Computed values

| Formula | Case | Theory | ΔE_ZPE of the reaction, with the products at infinite separation [eV] |
|---|---|---|---|
| otherwise clean Si(111)-2×2 with adatoms | reaction Cl* + H* → HCl(g) (recombinative desorption) at an adatom and the nearest rest atom (Si-Cl and Si-H), 1.54 nm² cell | r²SCAN+rVV10 | -0.09 |